{"compound": "amorphous SiO2 with 4.1 OH per nm²", "system": "reaction O-H* + MoCl5 → O-MoCl4* + HCl at a full inhibitor layer of (tert-butyl)(dimethylamino)dimethylsilane (bound by SiMe2(tBu)(NMe2) + H* → SiC6H15* + C2H7N; 2.1 per nm²), less one molecule per cell,, 1.45 nm² cell, gas at 10 Pa", "method": "transition-state theory on rev-vdW-DF2//r2SCAN+rVV10", "remark": "not checked against measurements; one patch of a glass that a learned potential made; the slab has a lower form; with estimated vibrations", "log10 of the net rate per site in s⁻¹, ignoring competing reactions (250 °C)": -3.0, "log10 of the net rate per site in s⁻¹, ignoring competing reactions (400 °C)": -2.6, "log10 of the net rate per site in s⁻¹, ignoring competing reactions (550 °C)": -2.2}
{"compound": "a-Si3N4 with 4.3 F/nm² and 4.3 NH/nm²", "system": "reaction SiMe3(NMe2) → SiMe3* + NMe2* (opening one of the surface's Si-N bonds; SiMe3(NMe2) = (dimethylamino)trimethylsilane), surface cell area 1.16 nm², p = 10 Pa", "method": "transition-state theory on r2SCAN+rVV10", "remark": "this method missed its lab check on sticking probabilities; its edge-sharing tetrahedra may be unusually reactive; one patch of a glass that a learned potential made; the product can fall back, so it assumes a further step that takes 1 s; the saddle covers only part of the step; the slab has a lower form; with estimated vibrations", "log10 of the net rate per site in s⁻¹, ignoring competing reactions (150 °C)": -8.3, "log10 of the net rate per site in s⁻¹, ignoring competing reactions (250 °C)": -9.7, "log10 of the net rate per site in s⁻¹, ignoring competing reactions (350 °C)": -10.8, "log10 of the net rate per site in s⁻¹, ignoring competing reactions (450 °C)": -11.5}